Computed values

crystal  symmetry  functional  remark  result
ZnCuNb  P2$_1$/m, monoclinic  r2SCAN  -  reflectance at 450 nm 54 %; reflectance at 550 nm 56 %; reflectance at 633 nm 59 %; reflectance at 650 nm 59 %
RbKO$_6$  C2/m, monoclinic  HSE06  -  largest magnitude of the magnetisation integrated over one O-centred atomic sphere 0.47 μB
Al$_3$Ga$_8$Y$_3$  Immm, orthorhombic  r2SCAN  -  reflectance at 450 nm 65 %; reflectance at 550 nm 64 %; reflectance at 633 nm 67 %; reflectance at 650 nm 67 %
Ag$_2$GeTe$_2$Se  Cmc2$_1$, orthorhombic  r2SCAN+rVV10  -  K/G 3.76; longitudinal acoustic velocity 3.30 km/s; transverse elastic wave velocity v$_t$ 1.46 km/s; average sound velocity 1.65 km/s; Debye temperature T$_D$ 160 K; theoretical minimum κ$_L$ 0.37 W m⁻¹ K⁻¹
TiGdSbO$_6$  P312, trigonal  r2SCAN  -  magnetization 0.71 T
Ga$_2$Sr$_2$Si  C2/m, monoclinic  r2SCAN  -  ε$_2$ at 3 eV excluding the intraband (Drude) term 11; ε$_2$ at 5 eV excluding the intraband (Drude) term 6.1
Ga$_2$Cu$_2$Te$_3$Se  C2, monoclinic  r2SCAN+rVV10  -  density of states effective mass for electrons 0.086 m₀; electron effective density of states (Nc) at room temperature 6.3e+17 per cm³; E$_{CB2}$ − E$_{CB1}$ 0.91 eV; hole effective mass 0.47 m₀; hole density-of-states effective mass 0.67 m₀; N$_v$ at room temperature 1.4e+19 per cm³
C$_{10}$H$_8$N$_{14}$O$_{10}$  P-1, triclinic  r2SCAN+rVV10  -  E$_{form}$ -0.09 eV/atom
Ga$_2$AuNi$_3$  P4/mmm, tetragonal  r2SCAN  metallic, and in good metals electrons carry most of the heat  K/G 3.85; longitudinal acoustic velocity 4.62 km/s; transverse elastic wave velocity v$_t$ 2.03 km/s; average sound velocity 2.29 km/s; Debye temperature T$_D$ 293 K; theoretical minimum κ$_L$ 0.89 W m⁻¹ K⁻¹
Y3Rh5Ga2  P4/mbm  r2SCAN  -  unscreened intraband plasma energy 4.04 eV; minimum principal-axis bare plasma energy ħω_p,min 3.22 eV; first (lowest) plasmon energy 12.49 eV; plasmonic quality factor −ε$_1$/ε$_2$ at 633 nm 0.20; absorptance averaged over the solar spectrum in the opaque limit 41 %; daylight transmission at 10 nm thickness 33 %
Ir$_4$Ce$_2$GeSi$_3$  P-4m2, tetragonal  r2SCAN  -  net magnetization 0.00 μB per atom
CsZn2HP2O8  Cmce  r2SCAN shifted to the HSE06 gap  -  zero-frequency electronic refractive index 1.58; electronic contribution to the dielectric constant 2.49; real refractive index (589 nm) 1.59; long-wavelength birefringence 0.007; birefringence at 589 nm 0.008; V$_d$ 73
Pu$_2$N$_2$F  C2/m, monoclinic  HSE06  -  calculated direct gap E$_g$^dir 0.46 eV
TiVNi6  P-6m2  r2SCAN  -  on-site magnetic moment m_V 0.59 μB
Na4Sc3MoO8  R-3m  r2SCAN+U shifted to the HSE06 gap  -  direct absorption edge (α = 1 μm⁻¹) 3.40 eV; calculated absorption threshold measured from the band-gap energy 0.40 eV; direct absorption edge (α = 10 μm⁻¹) 5.42 eV; direct optical absorption coefficient α at λ = 589 nm 0.00 per μm; maximum theoretical PV efficiency for a 0.5-micrometer-thick absorber (direct absorption only) 1.7 %
AlCo$_2$Sc  Pmma, orthorhombic  r2SCAN  -  ε$_2$ at 3 eV excluding the intraband (Drude) term 15; ε$_2$ at 5 eV excluding the intraband (Drude) term 7.1